At the DFT-PBEsol level, the band of the O-H stretch of OH bonded to Hf (the lower in wavenumber of 2 such; one mode per cell) at the reacting site after the step Hf-O-H* + SiH(NMe2)3 → Hf-O-SiH(NMe2)2* + HNMe2 (earlier: HfCl4 binds at O-H and loses Cl as HCl, then H2O replaces the grafted group's Cl with OH, releasing HCl (three times)) on α-cristobalite SiO2(101) with 4.9 single silanols per nm² (1.6 nm² cell) (remark: the product may have lower forms) shows a mean length of the stretching bonds of 0.972 Å.